Q: What does HSE03 give for Bi2ScAlO6 (bismuth scandium aluminum oxide) (space group R3) (remark: doubtful: it includes the strain energy of another functional's geometry)?
A: The E_mix (ref. BiAlO3 and BiScO3, both R3c) is 12.28 meV per atom.